At the DD-RSH-CAM level, interstitial Co in rhombohedral Bi2Te3 (R-3m) (remark: this charge state isn't settled) shows a distance from the Co atom to its nearest neighbour, Te (charge +2) of 2.62 Å.